compound & space group & system & method & remark & result \\
\hline
Co2 Mg1 O8 Tc2 & Imm2 & - & r2SCAN+U & - & bulk modulus 141 GPa \\
CsBaBi2 & Pmmm & - & DFT (r2SCAN) & - & formation energy per atom -0.79 eV/atom \\
(11$\bar{2}$6)-oriented As4 Ga4 S1 Zn1 surface & R3m & - & r2SCAN+rVV10 & may be polar & surface energy 1.05 J/m^2 \\
Cd4 O1 Se3 & P$\bar{4}$3m & - & DFT (r2SCAN) & - & modulus of rigidity (G) 14 GPa; Young's modulus of elasticity 38 GPa \\
Al6 Co1 Si2 & P$\bar{6}$2m & - & r2SCAN, with independent particles & - & imaginary part of the film's refractive index at 193 nm 2.52; optical constant n of the film at a wavelength of 193 nm 0.56 \\
(010)-oriented N1 Ti3 Zn1 surface & Cmcm & - & r2SCAN+rVV10 & - & surface energy 2.18 J/m^2 \\
Ce1 Hf3 O8 & P$\bar{1}$ & - & DFT (r2SCAN) & - & lattice thermal conductivity along the a axis at 300 K from the Boltzmann transport equation with r2SCAN 3.34 W m⁻¹ K⁻¹; b-axis lattice thermal conductivity at 300 K from the Boltzmann transport equation with r2SCAN 3.53 W m⁻¹ K⁻¹; κ$_{L}$,c(300 K) from DFT (r2SCAN) + phonon BTE 2.95 W m⁻¹ K⁻¹; Λ at κ$_{cum}$/κ$_{L}$ = 0.5 (r2SCAN phonon BTE, 300 K) 12.9 nm; r2SCAN-BTE orientationally averaged lattice thermal conductivity at 300 K in the isotopically pure limit 3.29 W m⁻¹ K⁻¹; four-phonon (4ph) share of scattering among the phonons responsible for heat transport at 300 K from the Peierls–Boltzmann equation in r2SCAN 7.9 % \\
Sc2 Si1 & Pnma & - & r2SCAN, for the best-conducting or the mean polarisation & above a zero of ε1 at 0.58 eV that is too damped to count & first plasmon energy E$_{p}$ (best-conducting or mean polarisation) 15.10 eV \\
Bi2 Sr1 Te4 & R$\bar{3}$m & - & r2SCAN+rVV10 & - & largest principal value of the r2SCAN BTE lattice thermal conductivity tensor at 300 K 2.38 W m⁻¹ K⁻¹ \\
Al7 Mg6 & R$\bar{3}$m & - & r2SCAN with the coupling to phonons & - & electronic specific heat coefficient γ calculated with r2SCAN 15.36 mJ/(mol K²) \\
N1 Ni2 & P4/mmm & - & r2SCAN+rVV10, for the best-conducting or the mean polarisation & above a zero of ε1 at 1.53 eV that is too damped to count & first plasmon energy E$_{p}$ (best-conducting or mean polarisation) 10.86 eV \\
AlSiTe3 & P-31m & - & r2SCAN+rVV10 & - & formation energy per atom -0.33 eV/atom \\
Ba1 H1 I1 S1 & P6$_{3}$mc & - & r2SCAN+rVV10 & - & theoretical minimum vertical gap between the valence and conduction bands 4.19 eV \\
Bi4 O7 & P$\bar{1}$ & - & Boltzmann equation in the hybrid HSE06 & - & off-diagonal share of the lattice thermal conductivity at 300 K in an HSE06 BTE calculation 50.27 %; highest-to-lowest directional ratio of lattice thermal conductivity κ$_{l}$ at 300 K obtained by solving the BTE with HSE06 1.81; HSE06-BTE phonon thermal conductivity at 300 K, minimised over all directions 0.72 W m⁻¹ K⁻¹; phonon ⟨Γ/ω⟩ at 300 K (HSE06, BTE) 7.67 %; mean phonon thermal conductivity at 300 K from Boltzmann transport with the HSE06 hybrid functional 1.00 W m⁻¹ K⁻¹; directionally averaged HSE06 κ$_{L}$ at 300 K with 20 nm grains 0.862 W m⁻¹ K⁻¹ \\
Dy1 N1 O4 & Pcca & - & r2SCANh & - & static dielectric constant 8.8 \\
Sc5NbN6 & C2/m & - & DFT (r2SCAN) & - & net spin moment 0.00 μ_B/atom \\
CuCo2SiO5 & C2/m & - & r2SCAN+U, with HSE06's ε∞ & - & static dielectric constant 7.9 \\
Ba1 O4 Y2 & Pnma & - & DFT (r2SCAN) & - & bulk modulus 125 GPa \\
Sr4TiN4 & P-1 & - & hybrid DFT (HSE06) & - & theoretical minimum vertical gap between the valence and conduction bands 2.17 eV \\
zinc-blende TlP & - & - & DFT (r2SCAN) & - & net spin moment 0.00 μ_B/atom \\
F1 Mg5 O12 P3 & P6$_{3}$/m & - & DFT (r2SCAN) & - & formation energy per atom -2.89 eV/atom \\
O12 Sr4 Ti1 Zr3 & P4/mmm & - & G0W0 with spin-orbit coupling & - & theoretical energy gap 3.87 eV \\
Bi2AsSe & R-3m & (11-26) surface & r2SCAN+rVV10 & - & surface energy 0.32 J/m^2 \\
Ga2 O1 Sc4 & I4/mmm & - & DFT (r2SCAN) & without scattering by electrons; metallic, and in good metals electrons carry most of the heat; the lattice part leaves out scattering by electrons, so may be too high & lattice thermal conductivity along the a axis at 300 K from the Boltzmann transport equation with r2SCAN 8.39 W m⁻¹ K⁻¹; b-axis lattice thermal conductivity at 300 K from the Boltzmann transport equation with r2SCAN 8.39 W m⁻¹ K⁻¹; κ$_{L}$,c(300 K) from DFT (r2SCAN) + phonon BTE 2.87 W m⁻¹ K⁻¹; r2SCAN-BTE orientationally averaged lattice thermal conductivity at 300 K in the isotopically pure limit 6.60 W m⁻¹ K⁻¹; maximum over directions of the r2SCAN lattice thermal conductivity (LTC) at 300 K 8.39 W m⁻¹ K⁻¹ \\
AgPtO2 & P2/m & - & hybrid DFT (HSE06) & - & net spin moment 0.00 μ_B/atom \\
Al5 C3 N1 & P6$_{3}$/mmc & - & PBEsol, with HSE06's band energies & - & relative contribution of acoustic phonons to the resistivity for conduction electrons, to the nearest 5 per cent 5 %; electron transport relaxation time τ$_{e}$ 57 fs; abs(S) at n$_{e}$ = 10¹⁸ cm⁻³ (same model) 410 uV/K; DOS effective mass m*$_{d}$ of electrons with HSE06 band energies 0.82 m_e; electron weighted mobility μ$_{w}$ (mobility × DOS mass^(3/2)) 200 cm²/Vs \\
Ga2 Mg2 S4 Se1 & P$\bar{3}$m1 & - & Boltzmann equation in r2SCAN+rVV10 & - & relative coherence contribution to the lattice thermal conductivity at 300 K (BTE, r2SCAN) 1.77 %; mean phonon Γ/ω (r2SCAN+vdW, 300 K) 1.5 % \\
Ca1 Cu1 In5 & P4/mmm & - & DFT (r2SCAN) & - & formation energy per atom -0.26 eV/atom \\
Sr4CaO5 & I4/m & - & DFT (r2SCAN) & - & D$_{calc}$ 4.74 g cm⁻³; energy above the convex hull of competing phases 20 meV/atom; crystal binding energy relative to isolated atoms 5.34 eV/atom \\
MgTa2O6 & Pbcn & - & hybrid DFT (HSE06) & - & κ$_{lat}$ (a axis, 300 K, HSE06 BTE) 4.58 W m⁻¹ K⁻¹; lattice thermal conductivity along the b axis at 300 K from the Boltzmann transport equation with HSE06 5.16 W m⁻¹ K⁻¹; lattice part of the thermal conductivity parallel to c at 300 K (Boltzmann transport theory, HSE06 hybrid DFT) 8.17 W m⁻¹ K⁻¹; cutoff MFP giving half of the total lattice thermal conductivity at 300 K by the BTE with the HSE06 hybrid functional 40.8 nm; isotropic average of κ$_{l}$ at 300 K in the absence of isotopic disorder (HSE06 Boltzmann transport calculation) 6.02 W m⁻¹ K⁻¹; relative weight of the four-phonon channel in the scattering of phonons that carry heat, from HSE06-based Boltzmann transport at 300 K 3.0 % \\
As4 Cd2 Ge1 Si1 & I$\bar{4}$ & - & Boltzmann equation in r2SCAN & - & relative coherence contribution to the lattice thermal conductivity at 300 K (BTE, r2SCAN) 1.00 %; ratio of largest to smallest principal lattice thermal conductivity at 300 K from the phonon Boltzmann equation at the r²SCAN level 1.08; r2SCAN BTE phonon thermal conductivity κ$_{ph}$ in the direction of poorest heat conduction at 300 K 6.66 W m⁻¹ K⁻¹; ⟨Γ/ω⟩ (phonon BTE, r2SCAN, 300 K) 1.20 %; avg. lattice thermal conductivity (LTC) at 300 K with the r2SCAN meta-GGA 7 W m⁻¹ K⁻¹ \\
Ba1 Cu2 O2 & I4$_{1}$/amd & - & a fit to the RPA's screening (on r2SCAN's bands) & - & screening wavenumber 1.31 Å⁻¹ \\